Calculated properties

Ti2Ta3B6 in Cmmm was studied in DFT (r2SCAN), where its enthalpy of formation equals -0.9 eV atom⁻¹.

Pt4La3Ge4 in Immm, No. 71 was studied in DFT (r2SCAN), where its interband imaginary permittivity ε″ at 0.5 eV equals 54, its interband imaginary permittivity ε″ at 0.75 eV equals 35, its interband imaginary permittivity ε″ at 1 eV equals 23, its interband imaginary permittivity ε″ at 1.25 eV equals 18, its interband imaginary permittivity ε″ at 1.5 eV equals 14 and its interband imaginary permittivity ε″ at 2 eV equals 11.

Within r2SCAN + spin-orbit coupling, Sr3GeS4 in Pmm2, No. 25 is found to have a VB spin splitting of 20 meV, a conduction-band spin splitting of 61 meV and a spin-splitting coefficient α_CB of 0.43 eV Å.

In2RhY5 in Pbam, No. 55 was studied in DFT (r2SCAN), where its enthalpy of formation equals -0.6 eV atom⁻¹.

CaLaSeS in R3m was studied in r2SCAN+rVV10, where its electric field gradient V_zz at Ca equals 0.14 ×10²¹ V/m², its Ca quadrupolar asymmetry parameter η_Q equals 0.00, its Ca quadrupolar coupling constant C_Q (absolute value) equals 0.134 MHz, its highest NQR transition frequency for Ca equals 0.029 MHz, its electric field gradient V_zz at La equals -1.88 ×10²¹ V/m² and its La quadrupolar asymmetry parameter η_Q equals 0.00.

Within r2SCAN+U, NiAg6F8 in R-3, No. 148 is found to have a first-order pressure coefficient of the electronic gap of -15.2 meV/GPa, a calculated derivative of the band gap with respect to ln V of 1.20 eV, a calculated volume deformation potential of the minimum direct band gap of 1.18 eV, a volume dependence of the magnetic moment, ∂ln m/∂ln V of -0.01 and a bulk modulus of 78.4 GPa.

Ga2VZr6 in P-62m, No. 189 was studied in DFT (r2SCAN), where its partial DOS of Zr 4d states at E_F per eV and Zr atom equals 0.94, its partial DOS of V 3d states at E_F per eV and V atom equals 0.58, its partial DOS of Ga 4s states at E_F per eV and Ga atom equals 0.015 and its partial DOS of Ga 4p states at E_F per eV and Ga atom equals 0.32.

Zr2Mg in I4/mmm, No. 139 was studied in DFT (r2SCAN), where its unscreened plasma energy of the conduction electrons equals 3.60 eV, its minimum unscreened plasma energy over polarizations equals 3.03 eV, its lowest plasmon energy equals 13.29 eV, its −Re(ε)/Im(ε) at a wavelength of 633 nm equals 0.11, its solar-weighted absorptance of an optically thick sample equals 40 % and its VLT (10 nm film) equals 21 %.

CoMn5Ta6 in Immm, No. 71 was studied in DFT (r2SCAN), where its unscreened plasma frequency equals 3.73 eV, its rms electron group velocity at E_F equals 5.56 ×10⁵ m/s, its ρλ equals 21.1 ×10⁻¹⁶ Ω m², its lowest plasma frequency ω_p equals 3.54 eV, its Drude plasma energy (maximum over directions) equals 3.87 eV and its product of resistivity and electron mean free path along the most favourable axis equals 19.2 ×10⁻¹⁶ Ω m².

ordered Mg1.5Zn3.5Cu in R-3m, No. 166 was studied in DFT (r2SCAN), where its elastic constant C11 equals 155 GPa, its elastic constant C12 equals 52.9 GPa, its elastic constant C13 equals 44.3 GPa, its elastic constant C33 equals 178 GPa, its elastic constant C44 equals 52.7 GPa and its elastic constant C14 equals 6.5 GPa.

Within r2SCAN+rVV10, In2K4S5 in P-1, No. 2 is found to have an average Bader volume of K of 22.3 Å3, an average Bader volume of In of 18.9 Å3 and an average Bader volume of S of 37.6 Å3.

PbRb2O3 in Pnma, No. 62 was studied in DFT (r2SCAN), where its per-atom electron population of the occupied Rb(4p) states equals 6.0, its DOS-weighted average of E − E_VBM over occupied Rb 4p states equals -9.41 eV, its per-atom electron population of the occupied Pb(6s) states equals 1.0, its DOS-weighted average of E − E_VBM over occupied Pb 6s states equals -6.18 eV, its per-atom electron population of the occupied Pb(6p) states equals 1.0 and its DOS-weighted average of E − E_VBM over occupied Pb 6p states equals -2.34 eV.